NaNiFeO3 (P21/m, no. 11) / r²SCAN+U (remark: the magnetic order is undecided) / maximum on-site magnetic moment 3.88 μ_B / saturation magnetisation μ_0M_s 0.00 T / magnetic energy difference ΔE = E_other − E_FM (lowest-energy other order) -65 meV per magnetic atom
URuSb (P-62m, no. 189) / r²SCAN (remark: the magnetic order is undecided) / maximum on-site magnetic moment 2.19 μ_B / saturation magnetisation μ_0M_s 0.41 T / abs((N_↑ − N_↓)/(N_↑ + N_↓)) at E_F 70 % / magnetic energy difference ΔE = E_other − E_FM (lowest-energy other order) 4 meV per magnetic atom
CdIrF6 (R-3) / r²SCAN (remark: the magnetic order is undecided) / maximum on-site magnetic moment 0.52 μ_B / saturation magnetisation μ_0M_s 0.10 T / magnetic energy difference ΔE = E_other − E_FM (lowest-energy other order) 0.0 meV per magnetic atom
ZrMoCo4Ga2 (P4/mmm, no. 123) / r²SCAN / maximum on-site magnetic moment 1.17 μ_B / saturation magnetisation μ_0M_s 0.44 T / abs((N_↑ − N_↓)/(N_↑ + N_↓)) at E_F 98 % / magnetic energy difference ΔE = E_other − E_FM (lowest-energy other order) 98 meV per magnetic atom
PuO2(OH)2·H2O (P1, no. 1) / r²SCAN+rVV10 (remark: the magnetic order is undecided) / maximum on-site magnetic moment 1.65 μ_B / saturation magnetisation μ_0M_s 0.20 T / magnetic energy difference ΔE = E_other − E_FM (lowest-energy other order) 0.0 meV per magnetic atom
Heusler Rh2NiSn / GGA-PBE / maximum on-site magnetic moment 0.67 μ_B / saturation magnetisation μ_0M_s 0.21 T / abs((N_↑ − N_↓)/(N_↑ + N_↓)) at E_F 83 % / magnetic energy difference ΔE = E_other − E_FM (lowest-energy other order) 20 meV per magnetic atom; vs measured: saturation moment per atom 0.15 μB (L2_1 Heusler, 4.2 K, in 66 kOe field)
Mg2Mn3Ge3 (P63/mcm, no. 193) / r²SCAN (remark: the magnetic order is undecided) / maximum on-site magnetic moment 3.87 μ_B / saturation magnetisation μ_0M_s 0.33 T / abs((N_↑ − N_↓)/(N_↑ + N_↓)) at E_F 23 % / magnetic energy difference ΔE = E_other − E_FM (lowest-energy other order) -75 meV per magnetic atom
Cd3Ni2F12 (R3, no. 146) / r²SCAN+U (remark: the magnetic order is undecided) / maximum on-site magnetic moment 1.75 μ_B / saturation magnetisation μ_0M_s 0.10 T / magnetic energy difference ΔE = E_other − E_FM (lowest-energy other order) 0.0 meV per magnetic atom